formula & symmetry & case & method & remark & result & measured \\
\hline
trigonal ordered MgS0.75Te0.25 & P3m1 & - & PET-MAD-S 1.6 (machine-learned potential) & - & C44 17.61 GPa; Poisson's ratio (Hill) 0.336; isotropic aggregate VP 5.326 km/s; vt (polycrystal) 2.647 km/s; ΘD (elastic) 302.0 K & - \\
α-GeTe & R3m & +0.8% biaxial strain parallel to (0001) & PET-MAD-S 1.6 (machine-learned potential) & - & lowest zone-center optical phonon frequency (negative if imaginary) 104.4 cm⁻¹ & - \\
monoclinic GeSiN2O & Cm & -1.5% biaxial strain parallel to (001) & CHGNet 0.3.0 (machine-learned potential) & - & strain energy 3.481 meV atom⁻¹; half-trace of the in-plane stress tensor (compression negative) -2.729 GPa & - \\
rhombohedral CoNiGe2Si2 & R-3m & sheared by +3.38% between the [1-100] and [0001] axes & PET-OMat-S (machine-learned potential) & - & strain energy 2.021 meV atom⁻¹; shear stress component 1.362 GPa & - \\
orthorhombic Be3CuO4 & Amm2 & - & GGA-PBE & - & formation enthalpy -2.0 eV per atom & - \\
monoclinic ordered CrHf0.5Ti0.5N2 & P2/m & - & PET-OMat-S (machine-learned potential) & - & lowest zone-center optical phonon frequency (negative if imaginary) -121.4 cm⁻¹ & - \\
rhombohedral Ru3VO6 & R3 & - & GGA-PBEsol & doubtful & formation enthalpy -1.2 eV per atom & - \\
tetragonal TiVFe2 & P4/mmm & +2% biaxial strain parallel to (001) & GGA-PBE & - & electronic density of states near the Fermi level (within about 0.2 eV) 0.937 states/eV per atom; mean carrier speed at the Fermi energy 2.553 10⁵ m/s; spin polarisation in the vicinity of the Fermi level 58.65 %; largest atomic spin magnetic moment 0.622 μB & - \\
ScLuAl2O6 & P21/c & at 6 GPa & HSE & - & calculated band gap 5.0 eV & - \\
rhombohedral TiMn3O6 & R3 & - & r²SCAN & - & magnetic moment 0.3 μB/atom & - \\
trigonal WSiC2 & P3m1 & under uniaxial strain of +1% in the [11-20] direction & r²SCAN & - & calculated band gap 0.0 eV & - \\
InSbSe3 & - & free-standing 2D crystal & GLLB-SC & - & calculated min. direct gap 1.862 eV & - \\
rutile HfO2 & P4_2/mnm & - & HSE06@PBE & - & calculated band gap 5.7 eV & HfO2 (amorphous): band gap = 5.7 eV (electron energy loss spectroscopy) \\
monoclinic TaTi3Si3Ge & Pm & - & LDA & - & electronic density of states near the Fermi level (within about 0.2 eV) 0.600 states/eV per atom & - \\
rhombohedral FePd & R-3m & - & LDA & - & electronic density of states near the Fermi level (within about 0.2 eV) 0.934 states/eV per atom; mean carrier speed at the Fermi energy 3.643 10⁵ m/s; spin polarisation in the vicinity of the Fermi level -68.13 %; largest atomic spin magnetic moment 2.892 μB & FePd (P4/mmm): ordered moment = 2.9 μB (for Fe, neutron diffraction) \\
ordered W0.5Mo0.5S2 & - & free-standing 2D crystal & GGA-PBEsol & - & mean nearest-neighbour distance 2.394 Å; z_max − z_min of the atomic positions 3.126 Å; a-axis lattice constant 3.144 Å; b lattice parameter 5.446 Å; mean bond length between the S site and its 3 nearest neighbours 2.395 Å & - \\